Simulation summary

r²SCAN gives SrCa2AsN (space group Pnma) a net magnetic moment μ of 0.00 μB/atom.